Formula, Space group, Method, Result
Y6C2NS3, C2/m, r2SCAN, compression modulus 116 GPa
La2W3Si4, P2_1/c, r2SCAN, n(La 5d) per atom summed over filled states 2.6; band center ε_5d − E_F of occupied La states -3.15 eV; n(La 4f) per atom summed over filled states 0.2; band center ε_4f − E_F of occupied La states -2.01 eV; n(W 5d) per atom summed over filled states 5.1; band center ε_5d − E_F of occupied W states -2.56 eV